Simulation summary

| compound | symmetry | functional | result |
|---|---|---|---|
| NaLiMgO$_{2}$ | P3m1 | HSE06 | computed bandgap energy 4.64 eV |
| Ag3RhF7 | Cm | HSE06 | computed bandgap energy 0.24 eV |
| ZnCr$_{5}$Se$_{8}$ | F-43m | r2SCAN | density of electronic states at ε$_{F}$ 0.40 per eV per atom |
| C$_{14}$H$_{12}$O$_{8}$S | P-1 | r²SCAN+rVV10 shifted to the HSE06 gap | refractive index in the long-wavelength limit 1.73; electronic dielectric constant 2.98; RI at 589 nm 1.76; zero-frequency electronic birefringence Δn(0) 0.213; birefringence Δn at 589 nm 0.243; Abbe value 31 |